Calculated properties

According to HSE06@PBE, LiC (Immm, #71) (+4.5% (001) biaxial strain) has a calculated electronic band gap of 4.72 eV.
According to DFT-r2SCAN, ordered In0.5Al0.5V2O4 (C2/m, #12) has a magnetic moment of 0.00 μ_B/atom.
According to r²SCAN+D3(BJ), SnSb7 (R3m, #160) (remark: without LO-TO splitting) has a maximum zone-center phonon frequency (no LO-TO splitting) of 149 cm⁻¹.
At the PET-OMat-S (machine-learned potential) level, 2H-CuAlO2 (P63/mmc) (-1.2% biaxial strain in the (0001) plane) shows a lowest q = 0 optical phonon frequency ν_opt (minus sign if imaginary) of 74.00 cm⁻¹.
At the r²SCAN+D3(BJ) level, BeBrCl (Ima2) (-2% uniaxial strain along [001]) shows an average electron effective mass of 0.56 m0.
At the DFT-PBEsol level, cubic LaAlO3 (+4.5% (111) biaxial strain) shows a lowest q = 0 optical phonon frequency ν_opt (minus sign if imaginary) of 77.98 cm⁻¹.
At the mBJ level, Al3PAs2 (Cc, #9) (remark: doubtful) shows an average electron effective mass of 0.36 m0.
According to GLLB-SC, ordered Ba0.5Sr0.5Hf0.5Ti0.5O3 (Pmm2, #25) (-4.5% (001) biaxial strain) has a calculated lowest direct band-gap energy E_dir of 5.298 eV.
According to revTPSS, TiV3O8 (P2/m, #10) (remark: doubtful: it includes the strain energy of another functional's geometry) has a ΔE_f of -2.46 eV/atom.
According to SevenNet-0 (machine-learned potential), NiTi2S2Se2 (C2/m, #12) has a ΔE_f of -1.07 eV/atom.
According to DFT-PBEsol, TiAu (Pmma, #51) (at p = 9 GPa) has a calculated electronic band gap of 0.00 eV.
At the DFT-PBEsol level, MoRu2Al (Fm-3m, #225) shows a C44 of 119.3 GPa, a Poisson's ratio (Hill) of 0.339, an isotropic aggregate V_P of 6.370 km s⁻¹, an aggregate shear-wave velocity V_S of 3.147 km s⁻¹ and a θ_D from elastic constants of 437.6 K.
According to vdW-DF, MnSe (R-3m) (-2% biaxial strain in the (0001) plane) has a maximum spin magnetic moment on a single atom of 4.319 μ_B.
According to DFT-PBEsol, ZrTaC2 (R-3m, #166) has a density of states at the Fermi energy of 0.290 states/eV per atom and a mean carrier speed at the Fermi energy of 7.741 10⁵ m/s.
At the PET-MAD-S 1.6 (machine-learned potential) level, Sc2TlP3 (P-6m2, #187) (at p = 5 GPa) shows a volume per atom of 19.6 A^3/atom.
At the DFT-PBE level, TaSi2C3 (P3m1, #156) (+1% (11-20) biaxial strain) shows an out-of-plane strain ε_⊥ for the (11-20) orientation of -0.448 %.
At the DFT-PBEsol level, Al8C3N4 (R-3m, #166) (at p = 5 GPa) shows an a-axis length of 3.188 Å, a c-axis lattice parameter of 54.98 Å, a ρ of 3.170 g/cm³, an average nearest-neighbor distance ⟨d_NN⟩ of 1.874 Å, a min. N–1NN distance of 1.831 Å and a distance from nitrogen to the furthest atom in its first coordination sphere of 1.957 Å. Experimentally, Al8C3N4 (R-3m) at ambient pressure has a = 3.211 Å and a density of 3.05 g/cm³.
According to PBE+D3(BJ), WMo3S5Se3 (Cm) has an a-axis length of 25.31 Å, a lattice constant b of 3.198 Å, a c-axis lattice parameter of 5.535 Å, a ρ of 6.601 g/cm³, an average nearest-neighbor distance ⟨d_NN⟩ of 2.432 Å and a conventional unit cell angle β of 102.6 deg.
At the DFT-PBEsol level, ordered Ba0.5Ca0.5SnO3 (Fm-3m, #225) shows a compression modulus of 156 GPa.
According to DFT-PBE, 1T-SnSe2 (P-3m1, #164) has a calculated electronic band gap of 0.33 eV. In experiments on it, the band gap is 1.0 eV (CdI2 type (C6), indirect).
According to PET-MAD-S 1.6+D3(BJ) (machine-learned potential), ordered HgS0.5Se0.5 (P-4m2, #115) has a volume per atom of 27.5 A^3/atom.
At the DFT (LDA) level, MoPb2 (P6222) shows a ΔE_f of 0.59 eV/atom.
At the DFT-r2SCAN level, LuRu3C (Pm-3m, #221) (-1.2% (110) biaxial strain) shows a calculated electronic band gap of 0.00 eV.
At the PBE+D3(BJ) level, TaMoS3Se (P3m1, #156) (+1% (0001) biaxial strain) shows a volume per atom of 18.9 A^3/atom.
According to DFT (LDA), GaBPAs (P3m1) (-1.6% biaxial strain in the (0001) plane) has a volume per atom of 16.0 A^3/atom.
At the DFT-PBEsol level, ZrSi2N4 (R3m, #160) (+2.4% (0001) biaxial strain) shows a volume per atom of 10.4 A^3/atom.
At the LDA (VWN) level, GeSiS4 (I-4) shows an average electron effective mass of 1.01 m0.
According to PBE+D3(BJ), PtTe (R-3m, #166) (+2% equibiaxial strain in (0001), other strain components zero) (remark: doubtful) has an energy relative to the unstrained structure of 11.73 meV per atom.
At the PBE+D3(BJ) level, ordered BiScSe1.5Te1.5 (Cm, #8) (at p = 6 GPa) (remark: doubtful) shows an a-axis length of 14.14 Å, a min. Se–1NN distance of 2.703 Å and a distance from selenium to the furthest atom in its first coordination sphere of 3.191 Å.
At the DFT-PBE level, Sn2Si2Ge3C (Cm, #8) (+3% equibiaxial strain in (100), other strain components zero) shows an average nearest-neighbor distance ⟨d_NN⟩ of 2.329 Å, a min. C–1NN distance of 2.089 Å and a distance from carbon to the furthest atom in its first coordination sphere of 2.330 Å.
At the DFT-PBE level, Hf2CN (C2, #5) (+0.75% (001) biaxial strain) shows an a-axis length of 5.677 Å, a lattice constant b of 9.832 Å, a c-axis lattice parameter of 5.618 Å, a ρ of 12.93 g/cm³, an average nearest-neighbor distance ⟨d_NN⟩ of 2.293 Å and a min. C–1NN distance of 2.287 Å.
At the DFT-PBEsol level, Ru5Si3 (Pbam, #55) (-0.8% (001) biaxial strain) (remark: doubtful: the average over energy may be far from the value at the Fermi level itself, and can even change the other way) shows a DOS within ~0.4 eV of E_F of 0.711 states/eV per atom.